DFT results

| compound | space group | case | theory | remark | result |
|---|---|---|---|---|---|
| Zn3La2Ba(110) surface | P4/mmm | 10.7 Å film | HSE06 | doubtful: it includes the strain energy of another functional's geometry | γ_surf 0.63 J m-2 |
| Sn3FeLa | I4mm | Co_{Fe}, 1 in 5 | r2SCAN | - | near-Fermi-level density of states (DOS, window half-width ≈ 0.4 eV) 0.533 states/eV per atom |